DFT results

At the RPBE ΔSCF on r²SCAN+rVV10 geometries level, a surface Mo atom (bonded to 10 Mo, and to 2 Si of the adsorbate; 0.1 Å above the adsorbate-free surface's top heavy atom) beside intact adsorbed Si2H6 on adsorbate-free Mo(110) (coverage 0.89 per nm²) (remark: its lab check passed, but had no case like this; partly dissociated, with a bond stretched by over 18%; at best metastable, as a reacted form is lower) shows a Mo 3d5/2 core-level binding energy relative to E$_F$ (calibrated against one experimental peak) of 227.66 eV and a Mo 3d5/2 core-level shift with respect to the substrate line of -0.24 eV.